Task: estimate the hybrid DFT (HSE06) result for ordered Mo$_{0.75}$W$_{0.25}$O$_{3}$ in P1.
Answer: formation energy -1.93 eV/atom

Q: What does DFT (PBEsol) give for LuZr3 in Pmm2?
A: The formation energy is 0.01 eV/atom.

Task: estimate the DFT (r2SCAN) result for CsKOsO$_{4}$ in I$\bar{4}$.
Answer: formation energy -1.49 eV/atom

Task: estimate the r2SCAN+D4 result for Be$_{2}$CdSe$_{2}$Te in Cmc2$_{1}$.
Answer: formation energy -0.73 eV/atom

Q: What does OFR2 give for RbCdSbCl$_{6}$ in P312?
A: The formation energy is -1.31 eV/atom.

Q: What does SCAN give for ZrPtGa$_{2}$ in Cmcm (remark: doubtful: it includes the strain energy of another functional's geometry)?
A: The formation energy is -0.99 eV/atom.

Task: estimate the OFR2 result for BaPtSn in P-6m2.
Answer: formation energy -0.80 eV/atom

Q: What does SCAN+rVV10 give for TiV$_{2}$WN$_{4}$ in P3m1?
A: The formation energy is -1.27 eV/atom.

Task: estimate the PET-MAD-S 1.6 (machine-learned potential) result for BaYAgS$_{2}$Se in Cmcm.
Answer: formation energy -1.88 eV/atom

Q: What does MS1 give for Ti$_{2}$PdAl$_{3}$ in R$\bar{3}$m (remark: doubtful: it includes the strain energy of another functional's geometry)?
A: The formation energy is -0.63 eV/atom.

Task: estimate the WC result for ScTaO$_{4}$ in I$\bar{4}$m2 (remark: doubtful: it includes the strain energy of another functional's geometry).
Answer: formation energy -3.23 eV/atom

Task: estimate the DFT (PBEsol) result for Mg$_{6}$AgSn in P4/mmm.
Answer: formation energy -0.13 eV/atom

Q: What does hybrid DFT (HSE06) give for PdPt$_{3}$Ag in C2/c?
A: The formation energy is 0.00 eV/atom.

Task: estimate the MACE-MPA-0 (machine-learned potential) result for YScO$_{3}$ in Imma.
Answer: formation energy -3.62 eV/atom

Q: What does hybrid DFT (HSE06) give for Hf$_{2}$PdN in R3m?
A: The formation energy is -1.16 eV/atom.

Q: What does MACE-MPA-0 (machine-learned potential) give for Zr$_{2}$TaN$_{3}$ in Immm?
A: The formation energy is -1.47 eV/atom.